Calculated properties

Calculations on ScGa2AlO6 [Cm] with SCAN yield a computed E_gap of 4.0 eV.